Relaxed structures from a DFT study of C on In's site at the In core of the 90° Shockley partial in InP (F-43m)

They can include metastable forms and reference structures, such as a clean host or a free molecule. Learned potentials proposed many of the starting structures, and made any amorphous part.

The defect in the dipole's cell (CIn287P288, net moment 1 μB), relaxed in r2SCAN:
576
Lattice="20.4103 -20.5032 0.021 22.9027 20.5032 -0.0398 0 0 16.707" pbc="T T T"
P 21.22 -17.515 0.02
In 23.615 -16.656 0.022
P 16.279 -14.088 0.02
P 23.506 -14.098 0.01
In 18.693 -13.224 0.017
P 11.421 -10.67 0.028
P 18.668 -10.657 0.009
In 30.69 -6.477 0.01
In 8.95 -6.37 0.019
P 37.667 -3.908 0.015
P 8.836 -3.808 0.019
In 3.956 -2.983 0.017
In 1.117 0.432 0.018
In 8.261 0.415 0.043
C 15.064 0.686 0.025
P 36.878 2.931 0.006
In 39.283 3.849 -0.009
P 17.409 6.337 -0.006
P 24.61 6.421 -0.014
P 31.891 6.353 0.035
In 19.8 7.235 -0.014
In 34.316 7.242 0.004
In 27.033 7.261 -0.006
P 12.662 9.743 -0.02
P 19.823 9.796 -0.003
P 27.059 9.825 -0.007
In 15.045 10.619 0.021
In 22.22 10.676 -0.013
In 29.478 10.681 0.009
P 22.173 13.236 -0.014
P 29.441 13.248 -0.01
In 17.376 14.049 -0.001
In 24.576 14.097 -0.018
P 24.45 16.655 -0.029
In 19.617 17.503 -0.018
P 3.548 -0.442 0.085
In 31.887 3.767 0.097
P 15 13.163 0.074
In 33.112 -3.073 0.225
P 33.82 -0.658 0.759
P 15.661 -0.134 1.573
In 11.64 0.61 1.771
P 12.728 -3.716 1.921
In 15.197 -2.753 1.921
P 35.973 -0.54 1.895
In 12.667 -6.306 2.028
P 30.005 -0.513 1.997
In 25.399 0.44 1.979
In 18.159 0.45 2.008
P 11.406 3.087 2.02
In 13.863 3.741 1.993
In 6.756 3.897 2.05
P 13.875 6.307 2.025
In 9.062 7.281 2.028
P 17.624 -17.507 2.109
In 20.027 -16.641 2.11
P 19.909 -14.082 2.104
P 27.084 -14.064 2.072
In 15.029 -13.264 2.111
In 22.315 -13.236 2.099
P 15.037 -10.677 2.101
P 22.282 -10.679 2.09
P 29.454 -10.686 2.071
In 31.874 -9.923 2.079
In 10.216 -9.769 2.119
In 17.458 -9.801 2.101
In 24.682 -9.822 2.087
P 31.856 -7.387 2.079
P 24.715 -7.269 2.081
P 10.227 -7.176 2.105
P 17.513 -7.226 2.097
In 19.948 -6.393 2.087
In 27.117 -6.43 2.077
P 27.214 -3.874 2.065
P 5.218 -3.816 2.117
P 20.102 -3.835 2.09
In 29.614 -3.056 2.073
In 22.53 -2.966 2.069
In 36.505 -3.033 2.112
In 7.634 -2.918 2.146
P 22.951 -0.427 2.051
In 4.807 0.434 2.14
In 40.859 0.442 2.067
P 4.398 2.978 2.084
P 18.523 2.987 2.065
P 25.722 2.988 2.051
In 35.565 3.695 2.106
In 28.182 3.81 2.059
In 20.916 3.864 2.064
P 35.514 6.308 2.081
P 21.008 6.416 2.075
P 28.253 6.382 2.075
In 16.246 7.226 2.07
In 30.688 7.229 2.129
In 23.411 7.282 2.072
P 16.24 9.772 2.099
P 23.436 9.84 2.077
P 30.709 9.816 2.097
In 18.627 10.653 2.082
In 25.848 10.696 2.078
P 18.576 13.206 2.086
P 25.809 13.259 2.074
In 20.962 14.084 2.075
In 28.224 14.124 2.081
P 20.833 16.638 2.063
In 23.217 17.51 2.058
P 22.862 20.06 2.06
In 34.226 -6.514 2.203
P 33.046 2.859 2.231
P 34.164 -3.982 2.343
P 7.28 -0.371 2.252
In 32.346 0.371 2.555
P 12.359 -0.478 3.927
In 28.822 0.417 4.036
In 37.214 0.415 3.993
In 14.738 0.481 4.015
In 16.284 -6.262 4.133
P 30.649 -4.085 4.142
P 16.37 -3.656 4.084
In 11.606 -2.96 4.093
In 18.879 -2.939 4.149
P 26.433 -0.445 4.127
P 39.688 -0.435 4.142
In 21.727 0.446 4.126
P 14.966 3.008 4.147
P 22.087 2.989 4.149
In 24.511 3.852 4.139
P 10.27 6.488 4.115
In 12.699 7.207 4.12
P 12.666 9.758 4.145
P 21.228 -17.51 4.198
In 23.626 -16.656 4.196
P 16.286 -14.088 4.194
P 23.508 -14.101 4.187
In 18.698 -13.223 4.191
In 25.902 -13.248 4.179
P 11.426 -10.674 4.199
P 18.673 -10.658 4.186
P 25.856 -10.699 4.174
In 28.255 -9.875 4.164
In 13.837 -9.753 4.176
In 21.091 -9.818 4.179
P 21.135 -7.259 4.174
P 28.252 -7.337 4.165
P 13.859 -7.159 4.152
In 30.67 -6.606 4.17
In 23.544 -6.4 4.168
In 9.02 -6.258 4.2
P 37.706 -3.89 4.188
P 23.681 -3.845 4.162
P 9.042 -3.646 4.206
In 3.934 -2.988 4.196
In 26.09 -2.991 4.154
P 3.561 -0.441 4.184
P 19.262 -0.404 4.153
In 1.148 0.439 4.166
P 29.367 2.937 4.173
P 36.877 2.969 4.182
P 7.886 3.096 4.157
In 39.295 3.849 4.155
In 17.37 3.852 4.151
In 10.258 3.964 4.166
P 31.89 6.338 4.237
P 17.42 6.402 4.17
P 24.618 6.416 4.153
In 34.318 7.234 4.169
In 19.816 7.263 4.164
In 27.04 7.273 4.156
P 19.83 9.814 4.169
P 27.079 9.844 4.161
In 15.056 10.609 4.192
In 22.226 10.683 4.166
In 29.501 10.722 4.175
P 15.028 13.147 4.239
P 22.173 13.238 4.164
P 29.501 13.307 4.163
In 17.391 14.062 4.177
In 24.574 14.095 4.161
P 24.437 16.65 4.152
In 19.652 17.527 4.152
In 31.871 3.747 4.313
In 32.942 -3.129 4.432
In 8.368 0.581 4.407
P 32.269 -0.639 5.071
In 10.853 0.588 5.704
P 30.194 -0.648 5.922
P 36.183 -0.482 6.143
P 17.494 -7.177 6.225
In 19.937 -6.38 6.25
P 27.198 -3.899 6.25
P 20.074 -3.823 6.234
In 29.602 -3.141 6.219
In 22.507 -2.965 6.239
P 22.892 -0.424 6.223
In 40.895 0.446 6.208
In 25.314 0.459 6.221
P 11.453 3.033 6.191
P 25.689 3 6.239
In 20.908 3.849 6.238
In 28.136 3.849 6.228
P 13.853 6.408 6.237
P 21.008 6.408 6.249
In 9.078 7.279 6.226
In 23.413 7.27 6.242
P 25.801 13.241 6.247
In 28.213 14.1 6.247
P 20.845 16.65 6.244
In 23.23 17.524 6.246
P 22.915 20.078 6.236
P 17.617 -17.505 6.288
In 20.023 -16.64 6.288
P 19.905 -14.078 6.285
P 27.094 -14.067 6.277
In 15.074 -13.208 6.278
In 22.314 -13.237 6.277
P 22.278 -10.678 6.272
P 29.463 -10.684 6.253
P 15.052 -10.634 6.263
In 31.879 -9.911 6.261
In 10.218 -9.773 6.285
In 17.464 -9.754 6.255
In 24.68 -9.825 6.261
P 31.862 -7.368 6.276
P 24.709 -7.272 6.26
P 10.229 -7.182 6.284
In 27.116 -6.451 6.256
In 34.247 -6.526 6.344
In 12.665 -6.299 6.269
P 5.197 -3.848 6.274
P 12.737 -3.709 6.275
In 36.52 -3.03 6.265
In 7.604 -2.93 6.283
In 15.239 -2.871 6.267
P 7.003 -0.436 6.331
P 15.632 -0.333 6.307
In 4.631 0.429 6.312
In 18.106 0.444 6.278
P 4.385 2.987 6.271
P 18.501 2.984 6.251
In 35.658 3.848 6.285
In 6.756 3.889 6.272
In 13.839 3.864 6.254
P 28.236 6.411 6.254
P 35.562 6.414 6.265
In 16.247 7.252 6.263
In 30.672 7.255 6.297
P 16.248 9.797 6.283
P 23.436 9.829 6.252
P 30.703 9.833 6.269
In 18.639 10.66 6.258
In 25.848 10.68 6.251
P 18.593 13.209 6.258
In 20.975 14.096 6.254
P 34.201 -3.983 6.445
P 33.238 2.929 6.414
In 33.879 0.443 6.767
P 10.578 -0.443 8.062
In 29.113 0.425 8.146
P 26.612 -0.431 8.228
In 37.372 0.401 8.198
P 25.883 -10.653 8.348
In 28.29 -9.823 8.342
P 28.312 -7.272 8.344
P 13.889 -7.213 8.335
P 21.12 -7.24 8.347
In 23.537 -6.389 8.343
In 16.32 -6.349 8.349
P 30.796 -3.896 8.342
P 16.452 -3.787 8.34
P 23.676 -3.828 8.331
In 18.911 -2.968 8.34
In 26.091 -2.96 8.321
In 11.266 -2.915 8.273
P 19.33 -0.435 8.327
P 39.769 -0.444 8.314
In 21.744 0.45 8.314
P 7.941 2.98 8.335
P 22.078 2.995 8.333
P 29.397 2.968 8.291
P 15.03 3.101 8.346
In 10.3 3.888 8.292
In 17.403 3.914 8.345
In 24.498 3.867 8.327
In 39.3 3.864 8.343
P 10.268 6.432 8.303
P 24.605 6.422 8.34
In 12.668 7.245 8.327
In 19.847 7.293 8.342
In 27.028 7.262 8.346
P 12.661 9.78 8.332
P 27.055 9.825 8.346
In 22.243 10.696 8.343
P 29.438 13.244 8.344
P 22.185 13.251 8.345
In 17.395 14.036 8.345
In 24.588 14.103 8.34
P 24.459 16.659 8.334
In 19.641 17.502 8.334
P 21.226 -17.509 8.378
In 23.619 -16.648 8.377
P 16.282 -14.074 8.373
P 23.519 -14.089 8.365
In 18.693 -13.198 8.368
In 25.904 -13.201 8.352
P 11.417 -10.663 8.383
P 18.656 -10.624 8.358
In 13.839 -9.787 8.359
In 21.082 -9.802 8.355
In 30.724 -6.465 8.362
In 8.947 -6.376 8.376
P 37.695 -3.922 8.351
P 8.85 -3.818 8.378
In 3.964 -2.982 8.376
P 3.563 -0.44 8.444
In 1.142 0.44 8.395
In 8.188 0.408 8.408
P 36.89 2.941 8.361
In 31.88 3.77 8.442
P 31.888 6.355 8.384
P 17.455 6.451 8.35
In 34.31 7.253 8.353
P 19.845 9.841 8.351
In 15.053 10.628 8.374
In 29.475 10.679 8.36
P 15.011 13.173 8.423
In 14.571 0.595 8.546
In 33.199 -3.097 8.607
P 33.941 -0.624 9.22
In 12.09 0.581 9.832
P 35.996 -0.626 10.116
P 12.751 -3.706 10.295
P 30.028 -0.511 10.309
In 25.376 0.445 10.321
P 27.094 -14.064 10.427
In 22.318 -13.23 10.449
P 22.283 -10.672 10.437
P 29.459 -10.688 10.428
In 24.685 -9.817 10.435
P 31.857 -7.399 10.442
P 24.717 -7.262 10.426
In 19.93 -6.384 10.442
In 27.122 -6.425 10.424
In 12.667 -6.288 10.392
P 27.221 -3.868 10.405
P 20.074 -3.823 10.444
In 29.625 -3.056 10.416
In 22.507 -2.959 10.42
In 15.272 -2.883 10.437
P 22.927 -0.42 10.393
In 40.855 0.452 10.43
P 4.396 2.979 10.439
P 11.442 3.022 10.374
P 18.523 2.99 10.431
P 25.715 2.991 10.401
In 35.549 3.716 10.44
In 28.174 3.816 10.408
In 6.757 3.894 10.397
In 13.8 3.935 10.402
In 20.917 3.863 10.43
P 35.511 6.321 10.43
P 21.014 6.419 10.433
P 28.249 6.387 10.427
P 13.857 6.462 10.435
In 9.076 7.278 10.383
In 16.26 7.264 10.441
In 23.416 7.283 10.433
P 23.44 9.841 10.435
P 30.708 9.82 10.449
In 18.64 10.671 10.442
In 25.851 10.695 10.436
P 18.583 13.221 10.447
P 25.812 13.257 10.433
In 20.97 14.092 10.434
In 28.226 14.121 10.438
P 20.836 16.647 10.426
In 23.221 17.516 10.418
P 22.859 20.066 10.428
P 17.63 -17.499 10.464
In 20.035 -16.632 10.464
P 19.909 -14.072 10.45
In 15.029 -13.254 10.462
P 15.034 -10.667 10.455
In 31.881 -9.939 10.454
In 10.216 -9.764 10.476
In 17.45 -9.772 10.46
P 10.231 -7.175 10.462
P 17.487 -7.19 10.473
P 5.223 -3.821 10.474
In 36.515 -3.138 10.457
In 7.643 -2.927 10.503
In 4.792 0.435 10.51
In 18.271 0.437 10.459
In 30.683 7.235 10.477
P 16.252 9.806 10.459
In 34.232 -6.553 10.562
P 7.243 -0.387 10.621
P 15.887 -0.398 10.569
P 33.035 2.876 10.582
P 34.169 -4.018 10.732
In 32.338 0.399 10.942
P 12.364 -0.43 12.239
P 39.564 -0.436 12.44
In 28.828 0.413 12.357
In 37.073 0.416 12.396
In 23.627 -16.656 12.55
P 16.275 -14.096 12.544
P 23.506 -14.102 12.538
In 25.9 -13.25 12.527
In 18.691 -13.229 12.539
P 18.669 -10.663 12.531
P 25.853 -10.7 12.524
In 28.252 -9.878 12.517
In 13.836 -9.751 12.535
In 21.087 -9.821 12.528
P 21.132 -7.261 12.519
P 28.247 -7.339 12.515
P 13.86 -7.157 12.515
In 30.665 -6.614 12.528
In 23.541 -6.4 12.513
P 30.637 -4.093 12.491
P 23.677 -3.845 12.5
In 3.932 -2.989 12.548
In 26.086 -2.988 12.491
In 11.638 -2.89 12.458
In 18.886 -2.94 12.534
P 26.436 -0.442 12.457
In 1.143 0.438 12.537
In 21.788 0.445 12.522
P 29.364 2.935 12.517
P 14.955 2.989 12.477
P 22.1 2.993 12.51
P 36.851 2.968 12.514
P 7.885 3.092 12.505
In 17.351 3.841 12.519
In 39.286 3.841 12.502
In 10.267 3.945 12.452
In 24.52 3.856 12.496
P 17.42 6.394 12.528
P 24.623 6.419 12.513
P 10.269 6.475 12.477
In 34.315 7.236 12.525
In 19.814 7.261 12.52
In 27.045 7.275 12.515
P 12.662 9.752 12.541
P 19.829 9.814 12.528
P 27.083 9.846 12.519
In 22.225 10.683 12.523
In 29.505 10.726 12.53
P 22.171 13.239 12.523
P 29.51 13.31 12.519
In 17.387 14.047 12.544
In 24.573 14.095 12.517
P 24.435 16.651 12.51
In 19.626 17.525 12.504
P 21.229 -17.511 12.552
P 11.426 -10.673 12.555
In 16.29 -6.276 12.573
In 9.029 -6.245 12.553
P 37.689 -3.901 12.57
P 16.384 -3.681 12.624
P 9.065 -3.636 12.561
P 3.559 -0.442 12.56
P 19.351 -0.417 12.587
P 31.884 6.353 12.587
In 12.693 7.202 12.565
In 15.055 10.595 12.561
P 15.026 13.131 12.607
In 14.717 0.453 12.711
In 8.347 0.574 12.746
In 31.859 3.769 12.665
In 32.925 -3.14 12.804
P 32.231 -0.649 13.391
In 10.849 0.613 13.967
P 30.166 -0.66 14.259
P 36.095 -0.486 14.538
In 40.803 0.433 14.54
P 11.417 3.036 14.526
P 17.601 -17.512 14.634
In 20.014 -16.653 14.637
P 19.896 -14.091 14.632
P 27.083 -14.071 14.631
In 15.069 -13.22 14.634
In 22.306 -13.246 14.627
P 22.272 -10.687 14.62
P 29.451 -10.691 14.609
P 15.052 -10.647 14.616
In 31.866 -9.911 14.636
In 10.222 -9.769 14.642
In 17.473 -9.792 14.62
In 24.672 -9.831 14.61
P 31.846 -7.374 14.64
P 24.7 -7.278 14.606
P 10.234 -7.176 14.639
P 17.524 -7.225 14.611
In 27.105 -6.458 14.605
In 19.955 -6.394 14.611
In 12.671 -6.29 14.627
P 27.175 -3.905 14.591
P 5.195 -3.849 14.625
P 20.107 -3.84 14.596
P 12.73 -3.696 14.648
In 29.575 -3.154 14.565
In 22.533 -2.972 14.597
In 36.479 -3.029 14.641
In 7.602 -2.941 14.617
P 22.957 -0.435 14.599
In 25.366 0.456 14.581
P 4.386 2.982 14.625
P 18.514 2.982 14.605
P 25.704 3.001 14.594
In 13.85 3.669 14.638
In 28.148 3.844 14.585
In 35.635 3.829 14.645
In 6.754 3.886 14.613
In 20.913 3.854 14.595
P 13.874 6.26 14.641
P 21.007 6.408 14.604
P 28.244 6.408 14.609
P 35.559 6.399 14.615
In 16.233 7.212 14.628
In 9.065 7.272 14.571
In 23.413 7.271 14.601
P 16.239 9.761 14.647
P 23.435 9.828 14.607
P 30.707 9.838 14.625
In 18.626 10.644 14.619
In 25.847 10.68 14.606
P 18.58 13.197 14.626
P 25.801 13.24 14.602
In 20.96 14.094 14.608
In 28.214 14.099 14.599
P 20.824 16.653 14.596
In 23.211 17.524 14.595
P 22.847 20.076 14.571
In 34.232 -6.538 14.705
P 7.032 -0.441 14.708
In 4.65 0.426 14.683
In 18.125 0.448 14.675
In 30.675 7.26 14.657
P 34.171 -4.004 14.809
In 15.194 -2.762 14.773
P 33.212 2.939 14.753
In 33.746 0.436 15.138
P 15.602 -0.135 15.156
P 10.732 -0.411 16.402
In 29.145 0.415 16.514
In 11.25 -2.932 16.631
P 26.643 -0.438 16.595
In 37.303 0.371 16.631
P 29.406 2.962 16.649
In 10.267 3.912 16.602
In 25.889 -13.208 16.703
P 25.866 -10.663 16.701
In 13.844 -9.798 16.712
In 21.087 -9.817 16.71
In 28.27 -9.836 16.694
P 21.136 -7.257 16.704
P 28.285 -7.289 16.697
P 13.896 -7.222 16.685
In 16.33 -6.371 16.704
In 23.547 -6.398 16.699
P 30.735 -3.924 16.692
P 16.497 -3.811 16.702
P 23.693 -3.837 16.69
In 18.952 -2.966 16.694
In 26.104 -2.964 16.681
P 19.391 -0.44 16.689
P 39.725 -0.446 16.669
In 21.792 0.447 16.675
P 15.004 2.522 16.693
P 7.93 2.977 16.688
P 22.092 2.995 16.685
In 17.295 3.768 16.69
In 24.51 3.865 16.682
P 10.261 6.444 16.655
In 12.681 7.203 16.673
